Calculated properties

Task: estimate the DFT (r2SCAN) result for an O atom (bonded to 1 In, 1 Ga and 1 Zn; 2.55 Å from the defect) at an O vacancy holding one H (charge -1; as H on metal; the missing O was bonded to 1 Ga and 2 Zn; nearest metals Zn at 1.9 Å, Ga at 2.0 Å, Zn at 2.1 Å, Ga at 2.6 Å and Zn at 2.9 Å) in amorphous InGaZnO4 (remark: such values missed their lab check; a learned potential made the glass; metals trap two of the electrons, and in HSE06 such forms are almost never as stable as charge +1; includes a lasting rearrangement of the glass).
Answer: ¹⁷O quadrupolar coupling constant C_Q 4.64 MHz and quadrupolar asymmetry parameter η<sub>Q</sub> 0.74